Computed values

DFT (r2SCAN) gives Y2Pt4SnGe3 (P-4m2) an ε″ (interband, 0.5 eV) of 38, an ε″ (interband, 0.75 eV) of 21, an ε″ (interband, 1 eV) of 19, an ε″ (interband, 1.25 eV) of 19, an ε″ (interband, 1.5 eV) of 17 and an ε″ (interband, 2 eV) of 14.
DFT (r2SCAN) predicts that Hf3Zr2NbN6 (C2/m) has an ε″ (interband, 0.5 eV) of 57, an ε″ (interband, 0.75 eV) of 102, an ε″ (interband, 1 eV) of 72, an ε″ (interband, 1.25 eV) of 38, an ε″ (interband, 1.5 eV) of 19 and an ε″ (interband, 2 eV) of 7.1.
r2SCAN+rVV10 gives AgRuBa₂N (P4/mmm, No. 123) an ε″ (interband, 0.5 eV) of 2.0, an ε″ (interband, 0.75 eV) of 9.6, an ε″ (interband, 1 eV) of 17, an ε″ (interband, 1.25 eV) of 17, an ε″ (interband, 1.5 eV) of 20 and an ε″ (interband, 2 eV) of 11.
DFT (r2SCAN) gives Co₄CaSi₆ (I4̄2m, No. 121) an ε″ (interband, 0.5 eV) of 31, an ε″ (interband, 0.75 eV) of 15, an ε″ (interband, 1 eV) of 5.7, an ε″ (interband, 1.25 eV) of 5.5, an ε″ (interband, 1.5 eV) of 9.5 and an ε″ (interband, 2 eV) of 16.
r2SCAN+rVV10 predicts that La8P3Se4F (R-3m) has an ε″ (interband, 3 eV) of 5.0 and an ε″ (interband, 5 eV) of 7.1.
DFT (r2SCAN) gives CoCrV₆ (Pm3̄, No. 200) an ε″ (interband, 3 eV) of 18 and an ε″ (interband, 5 eV) of 11.
DFT (r2SCAN) predicts that Rh5Zn (C2/m) has an ε″ (interband, 3 eV) of 17 and an ε″ (interband, 5 eV) of 5.3.
DFT (r2SCAN) gives Au₃Ag₇Sb (P3m1, No. 156) an ε″ (interband, 0.5 eV) of 134, an ε″ (interband, 0.75 eV) of 83, an ε″ (interband, 1 eV) of 41, an ε″ (interband, 1.25 eV) of 26, an ε″ (interband, 1.5 eV) of 22 and an ε″ (interband, 2 eV) of 10.
DFT (r2SCAN) predicts that RuPdGa2 (P4/mmm) has an ε″ (interband, 3 eV) of 12 and an ε″ (interband, 5 eV) of 7.1.
DFT (r2SCAN) predicts that Y2ScRhAl3Ge2 (Amm2) has an ε″ (interband, 3 eV) of 16 and an ε″ (interband, 5 eV) of 8.9.
DFT (r2SCAN) predicts that Mo₃Ti (P2₁/m, No. 11) has an ε″ (interband, 3 eV) of 21 and an ε″ (interband, 5 eV) of 16.
DFT (r2SCAN) predicts that RuV₈ (I4/mmm, No. 139) has an ε″ (interband, 0.5 eV) of 61, an ε″ (interband, 0.75 eV) of 31, an ε″ (interband, 1 eV) of 24, an ε″ (interband, 1.25 eV) of 24, an ε″ (interband, 1.5 eV) of 25 and an ε″ (interband, 2 eV) of 32.
DFT (r2SCAN) gives CaNi2GeP (I4mm) an ε″ (interband, 3 eV) of 13 and an ε″ (interband, 5 eV) of 6.2.
DFT (r2SCAN) predicts that AuPdSc (Cmcm, No. 63) has an ε″ (interband, 0.5 eV) of 90, an ε″ (interband, 0.75 eV) of 41, an ε″ (interband, 1 eV) of 22, an ε″ (interband, 1.25 eV) of 18, an ε″ (interband, 1.5 eV) of 12 and an ε″ (interband, 2 eV) of 9.6.
DFT (r2SCAN) predicts that NiFe (C2/m, No. 12) has an ε″ (interband, 3 eV) of 15 and an ε″ (interband, 5 eV) of 6.2.
DFT (r2SCAN) predicts that Ni₂Gd₃ (C2/m, No. 12) has an ε″ (interband, 0.5 eV) of 67, an ε″ (interband, 0.75 eV) of 50, an ε″ (interband, 1 eV) of 31, an ε″ (interband, 1.25 eV) of 24, an ε″ (interband, 1.5 eV) of 23 and an ε″ (interband, 2 eV) of 18.
DFT (r2SCAN) predicts that In₄Sr (C2/m, No. 12) has an ε″ (interband, 0.5 eV) of 84, an ε″ (interband, 0.75 eV) of 53, an ε″ (interband, 1 eV) of 40, an ε″ (interband, 1.25 eV) of 35, an ε″ (interband, 1.5 eV) of 33 and an ε″ (interband, 2 eV) of 25.
DFT (r2SCAN) predicts that Ga₃IrY₂ (Cm, No. 8) has an ε″ (interband, 0.5 eV) of 47, an ε″ (interband, 0.75 eV) of 35, an ε″ (interband, 1 eV) of 35, an ε″ (interband, 1.25 eV) of 32, an ε″ (interband, 1.5 eV) of 22 and an ε″ (interband, 2 eV) of 18.
r2SCAN+rVV10 predicts that La₄SI₅ (C2/m, No. 12) has an ε″ (interband, 0.5 eV) of 6.6, an ε″ (interband, 0.75 eV) of 17, an ε″ (interband, 1 eV) of 17, an ε″ (interband, 1.25 eV) of 12, an ε″ (interband, 1.5 eV) of 11 and an ε″ (interband, 2 eV) of 4.4.
DFT (r2SCAN) predicts that InAgPtMg (F4̄3m, No. 216) has an ε″ (interband, 0.5 eV) of 32, an ε″ (interband, 0.75 eV) of 40, an ε″ (interband, 1 eV) of 12, an ε″ (interband, 1.25 eV) of 5.7, an ε″ (interband, 1.5 eV) of 3.5 and an ε″ (interband, 2 eV) of 3.9.
DFT (r2SCAN) predicts that Ga₃Au₄AgCa₂ (P4̄m2, No. 115) has an ε″ (interband, 3 eV) of 4.6 and an ε″ (interband, 5 eV) of 5.9.
DFT (r2SCAN) predicts that CuIrLaSi₂ (I4̄m2, No. 119) has an ε″ (interband, 0.5 eV) of 61, an ε″ (interband, 0.75 eV) of 47, an ε″ (interband, 1 eV) of 36, an ε″ (interband, 1.25 eV) of 22, an ε″ (interband, 1.5 eV) of 14 and an ε″ (interband, 2 eV) of 11.
DFT (r2SCAN) gives GaRh₂Fe₄Si (P4̄m2, No. 115) an ε″ (interband, 3 eV) of 19 and an ε″ (interband, 5 eV) of 8.8.
DFT (r2SCAN) gives Tc₃Nb₂Zr (P4/mmm, No. 123) an ε″ (interband, 0.5 eV) of 23, an ε″ (interband, 0.75 eV) of 16, an ε″ (interband, 1 eV) of 14, an ε″ (interband, 1.25 eV) of 18, an ε″ (interband, 1.5 eV) of 21 and an ε″ (interband, 2 eV) of 49.